DFT results

We ran r2SCAN+rVV10 on a metal-ferroelectric-metal stack of (111)-oriented Pca2_1 Hf0.5Zr0.5O2 and Ir(111) electrodes at zero bias (10-cation-plane ordered-alloy film, fcc Ir electrodes strained to the film's in-plane lattice, abrupt monodomain model, P referenced to cubic fluorite, interface at the tail of P) (remark: not checked against measurements) and found that its areal density of Zr(film)–Ir(electrode) contacts is 13.3 per nm², its shortest contact distance between film Zr and electrode Ir atoms is 3.06 Å and its average Zr–Ir contact length (Zr in the film, Ir in the electrode) is 3.39 Å.

When a shorted capacitor of tetragonal (P42/nmc) Hf0.5Zr0.5O2 (100) between O-ended IrO2(100) electrodes (8 cation planes thick, ordered alloy, clamped to the polar phase's lattice, pseudocubic indices, fourfold axis in the plane along the polar phase's long axis, rutile IrO2 strained to fit the film, abrupt single-domain model, at the wider of its two interfaces) is calculated with r2SCAN+rVV10 (remark: not checked against measurements; an electrode reconstructed; the film reconstructed here), the areal density of Zr(film)–Ir(electrode) contacts is 7.6 per nm², the shortest contact distance between film Zr and electrode Ir atoms is 2.90 Å and the average Zr–Ir contact length (Zr in the film, Ir in the electrode) is 3.43 Å.